First-principles data

| Compound | Space group | System | Theory | Remark | Result |
|---|---|---|---|---|---|
| alpha-quartz silica | #154 | magnesium-phosphorus pair (Mg_{Si}–P_{Si}), in the q = -1 charge state | DFT (r2SCAN) | such values missed their lab check | initial-state O 1s binding-energy shift from the perfect crystal (one atom 3.0 Å from the defect's centre) -3.23 eV; initial-state O 1s binding-energy shift from the perfect crystal (one atom 3.1 Å from the defect's centre) -0.48 eV; initial-state Si 2p binding-energy shift from the perfect crystal (one atom 3.4 Å from the defect's centre) -0.11 eV; initial-state Si 2p binding-energy shift from the perfect crystal (one atom 3.5 Å from the defect's centre) -1.87 eV; initial-state Si 2p binding-energy shift from the perfect crystal (one atom 3.8 Å from the defect's centre) -0.02 eV; initial-state Si 2p binding-energy shift from the perfect crystal (one atom 3.9 Å from the defect's centre) -1.89 eV |
| free-standing (111) slab of polar orthorhombic (Pca21) ZrO2 with 5 cation layers | - | c-axis polarization, NH-for-O substitution on both sides of the slab (4 per side, cell area 46 Å²) | r²SCAN+rVV10 | not checked against measurements | polar displacement in the film's middle as a share of the bulk's (along the bulk's direction) 73 %; polar displacement of the cations relative to the anions in the film's middle (in-plane magnitude) 0.213 Å; polar displacement of the cations relative to the anions in the film's middle (toward the positive face) 0.065 Å |
| aluminum (Al) | #225 | cleavage fracture on a (111) plane decorated with Zr_Al substitutional defects, Γ_Zr = 3.63 nm⁻² (1 per 4 primitive 2D cells), cell charge q = 0, cleaved between atomic planes spaced by 2.30 Å | r²SCAN+rVV10 on r²SCAN geometries | not checked against measurements | change in the rigid work of separation per Zr atom (from the pure crystal's) 0.33 eV; peak traction (in rigid separation, estimated at r2SCAN's peak opening) 14.7 GPa; relative change in the peak traction (from the pure crystal's, estimated at r2SCAN's peak opening) 4.7 % |
| isolated neutral Mn–Sr atom pair | - | lowest electronic state found, unrestricted calculation | scalar-relativistic r²SCAN | - | net number of unpaired spins (0.25 Å apart) 1; net number of unpaired spins (0.3 Å apart) 1; net number of unpaired spins (0.35 Å apart) 5; net number of unpaired spins (0.4 Å apart) 5; net number of unpaired spins (0.45 Å apart) 5; net number of unpaired spins (0.5 Å apart) 1 |
| reduced-density amorphous InGaZnO4 (ρ = 4.75 g cm⁻³) | - | In atom (neighbours O at 2.12, 2.12 and 2.13 Å; nearest metal In at 3.25 Å; 2.36 Å from the defect) with the most spin in its sphere at an O vacancy (charge +1; the missing O was bonded to 3 In and 1 Ga; nearest metals In at 2.3 Å, Ga at 2.3 Å, In at 2.4 Å, In at 2.5 Å and In at 3.6 Å) | LAK on r²SCAN geometries | not checked against measurements; a learned potential made the glass; the isotropic part lacks core polarization; this form is never the stable one in HSE06 | isotropic ¹¹⁵In hyperfine coupling 2388 MHz; principal ¹¹⁵In hyperfine value (smallest in size) 2307 MHz; principal ¹¹⁵In hyperfine value (middle in size) 2309 MHz; principal ¹¹⁵In hyperfine value (largest in size) 2549 MHz |
| Si(100)-(2×1), with one Cl on each dimer atom | - | etch step Cl(g) → Cl (on the site's own Si), with the surface's Ge-Si (the named bond) parted (the first reaction of Cl• near the Si-Ge back bond of (*Ge)(*Si)SiCl2; once the site has reacted with 1 Cl2; Ge in place of one of the site's Si neighbours), 1.18 nm² cell | r²SCAN+rVV10 | includes the strain of a crowded layer; the path was followed in a higher electronic state; without the halogen atom's spin-orbit coupling | zero-point correction to the reaction energy (from the separated reactants to the product) 0.05 eV |
| MoCl5* → MoCl4* + Cl* on Mo(110) precovered with 14.3 Zn/nm² | - | 1.12 nm² surface supercell | harmonic transition-state theory on r²SCAN+rVV10//rev-vdW-DF2 | the same calculation in rev-vdW-DF2 missed its lab check on clean surfaces' barriers; may be too fast, as any rise to the separated fragments isn't counted | log10 of the forward rate constant in s⁻¹ (200 °C) 9.9; log10 of the forward rate constant in s⁻¹ (300 °C) 10.4; log10 of the forward rate constant in s⁻¹ (400 °C) 10.7; log10 of the reaction probability per collision from the gas (300 °C) 0.0 |
| polar Pca2₁ HfO2 with cation-site Sc and anion-site F fractions of 3.12% and 1.56% respectively | - | zero stress, single Hf31ScO63F SQS cell, homogeneous polarization switching with polar and spacer layers interchanged | DFT (PBEsol) | not checked against measurements | energy of the reversed state relative to the start, with the dopants left in place 16.4 meV per formula unit; spontaneous polarization (half the charge switched along c) 53.3 μC/cm² |
| bare tungsten(110) | - | reaction Si2Cl6 → Si2Cl5* + Cl* at a full inhibitor layer of butanethiol (bound by BuSH → C4H9* + S* + ½ H2; 2.7 per nm²), 1.48 nm² surface unit cell | r²SCAN+rVV10 | an unconfirmed saddle | reacting Cl-Si distance at the transition state (shortest of 3) 2.05 Å; reacting Cl-Si distance at the transition state (longest of 3) 2.22 Å; reacting Si-W distance at the transition state 4.13 Å; reacting Cl-W distance at the transition state 2.64 Å; reacting Si-Si distance at the transition state 2.40 Å |
| H3PO4-induced splitting of the Si–N bond in a water-solvated silicon nitride cluster (Si(NH2)2F-NHSiH3) | - | no further explicit waters, etchant at 1 mol/L, associative path | PBE0-D3(BJ)/SMD//B3LYP-D4 | this method missed its lab check | Gibbs energy of the product complex relative to the separated reactants (25 °C) -69.8 kJ/mol |
| 4H-SiC | P63mc | As on Si's site next to interstitial H, 4H polytype, charge 0, Cs symmetry, atom: the defect's H, with 3 Si, 1 As and 3 C as neighbours | DFT (r2SCAN) | - | single-atom (Einstein) wavenumber (stiffest axis, with all other atoms held) 1465 cm-1; single-atom (Einstein) wavenumber (middle axis, with all other atoms held) 1429 cm-1; single-atom (Einstein) wavenumber (softest axis, with all other atoms held) 1402 cm-1 |
| Al at the coincidence interface of Cu(111) with Al-terminated wurtzite AlN(0001) | - | solute coverage 1 atom per 0.72 nm², 13:9 coincidence cell, 13.9° rotation, AlN strained -2.2% and -2.2% | DFT (PBEsol) | not checked against measurements; an idealized interface, with no sites tried inside the AlN | segregation energy from a substitutional site in bulk Cu (negative if bound) (most stable site) 0.01 eV |
| TS of the ligand exchange MoOCl4(g) + SiH(CH3)3(g) → MoH(O)Cl3(g) + SiCl(CH3)3(g) | - | singlet-state reaction | ωB97X-D3(BJ) | - | Mo-Cl distance (breaking bond) 2.54 Å; Mo-Cl Mayer bond order (breaking bond) 0.64; Si-H distance (breaking bond) 1.69 Å; Si-H Mayer bond order (breaking bond) 0.33; Mo-H distance (forming bond) 1.76 Å; Mo-H Mayer bond order (forming bond) 0.53 |
| the gas-phase dissociative ionization e⁻ + c-C2H4O → C2H3O⁺ (SMILES [CH]1CO1) + H + 2 e⁻ | - | parent molecule: ethylene oxide | B2GP-PLYP-D3(BJ)//ωB97X-D3(BJ) | this method's mean absolute error is over its lab check's limit | thermochemical threshold energy at 0 K 11.85 eV |
| AB-type thermal ALD of Ru on Ru(10-15) (A = Ru(EtCp)2, B = O2) | - | doses: 10 Pa for 2 s then 100 Pa for 10 s, with 5 s purges | a mean-field microkinetic model on RPBE//rev-vdW-DF2 (worse than guessing on published processes) | this model missed its lab check; every site acts as a step edge in the model; the precursor already loosens a ligand as it lands; the model has no sink for the precursor's carbon, so any that stays limits growth; saturation is unsure, as dense layers rebuild the surface; etching; that may be false, as this functional puts deposition too far uphill; the outcome rests on a by-product's vapour pressure, which is very unsure; etching may be this functional's error | net Ru growth per cycle (400 °C) -22000 atoms/nm² |
| hydroxylated α-Al2O3(0001), with 15.3 bridging OH per nm², after adsorbing 5.8 HF per nm² | - | 1.37 nm² cell | r²SCAN+rVV10 | a rebuilt layer, which a real surface needn't reach | mean Bader charge before the modification (lifted surface O bonded to 1 H of the added atoms) -1.47 e; mean Bader charge after the modification (lifted surface O bonded to 1 H of the added atoms) -1.23 e |
| isolated neutral Si–I atom pair | - | lowest electronic state identified | scalar-relativistic r²SCAN | - | energy of the next electron configuration found above the lowest (0.9 Å apart) 0.42 eV; energy of the next electron configuration found above the lowest (1 Å apart) 0.54 eV; energy of the next electron configuration found above the lowest (1.1 Å apart) 0.79 eV |
| (0001)-oriented wurtzite-phase ZnO, surface-hydroxylated to 5.6 bridging OH groups/nm² | - | surface Zn atom (bonded to 4 O; 1.2 Å below the adsorbate-free surface's top heavy atom; one of 3 alike) beside the adsorbed product of the step O-H* + WF6 → O-WF5* + HF, surface coverage 0.92 nm⁻² | r²SCAN+rVV10 | the slab has an unscreened polarization field; the product may have lower forms | shortest bond length Zn-O 1.97 Å; longest bond length Zn-O 2.07 Å |
| Ti on Si's site in a stack of amorphous SiO2 between TiN(001) electrodes with 1.7 more O per nm² | - | 2.1 Å from the electrode's outer plane at interface 1, at a site bonded to 1 N + 3 O, 8.6×10¹³ per cm² | hybrid DFT (HSE06) | one site in one model; a hybrid's energy for a metal is a doubtful reference; not checked against measurements | formation energy at the electrode's Fermi level (against hcp Ti and Si) -1.52 eV |
| isolated neutral C–S atom pair | - | lowest-energy state found, zero impact parameter, as a function of c.m. collision energy | scalar-relativistic MP2 | not checked against measurements | distance of closest approach (at 1 eV) 1.149 Å; distance of closest approach (at 3 eV) 1.121 Å; distance of closest approach (at 10 eV) 1.046 Å; distance of closest approach (at 30 eV) 0.920 Å; distance of closest approach (at 100 eV) 0.712 Å; distance of closest approach (at 300 eV) 0.4828 Å |
| zinc-blende boron nitride | - | vacancy-hydrogen pair (V_{B}–H_{i}), ground-state structure at each charge state q | hybrid DFT (HSE06) | not checked against measurements | lowest principal value of the elastic dipole (positive if it expands the crystal) (charge -1, Fermi level at the valence band top) 2.6 eV; middle principal value of the elastic dipole (positive if it expands the crystal) (charge -1, Fermi level at the valence band top) 5.4 eV; highest principal value of the elastic dipole (positive if it expands the crystal) (charge -1, Fermi level at the valence band top) 9.6 eV |
| Al2O3/In0.5Ga0.5As(001) stack (As-terminated substrate) | - | O atom (bonded to 4 Al at 1.84 to 2.19 Å; 1.8 Å into the amorphous Al2O3 from the interface) in a stack | r²SCAN ΔSCF on HSE06 geometries | atoms' shifts narrowly missed their lab check; one small model of the interface; the alloy is an ordered stand-in | core-level O 1s binding-energy shift (relative to the mean line inside the amorphous Al2O3) 0.29 eV |
| pristine RuAl (110) facet | - | surface Ru atom (bonded to H, 6 Al and 4 Ru; level with the adsorbate-free surface's top heavy atom) beside reacted SiHCl3 (split into Cl2Si (on Ru), H (on Ru) and Cl (on Al and Ru)), surface coverage 1.00 nm⁻² | r²SCAN ΔSCF on r²SCAN+rVV10 geometries | its lab check passed, but had no case like this; other products may be lower | core-level Ru 3d5/2 binding-energy shift (relative to the substrate's own line) -0.06 eV; initial-state part of the Ru 3d5/2 shift (relative to the substrate's own line) 0.07 eV; final-state (screening) part of the Ru 3d5/2 shift (relative to the substrate's own line) -0.13 eV |
| trigonal yttrium oxyfluoride | - | interstitial carbon atom (C_{i}) | G₀W₀@r²SCAN + r²SCAN relaxation energies | a lower state may be missing; the host's gap may be too narrow; not converged with the cell's size; not checked against measurements | transition level above valence band (+2/+1) 3.63 eV; transition level above valence band (+1/0) 4.48 eV |